First-principles data

We ran rigid-ion Morse (force field) on monoclinic Mg1 O3 Zn2 in Cm and found that its energy measured from that of the Cmc21 ordering with an unlike-pair fraction of 56% is 0.661 meV per atom.